{"formula": "Y5P4", "sg": "#87", "xc": "HSE06", "enthalpy of formation [eV atom⁻¹]": -1.6}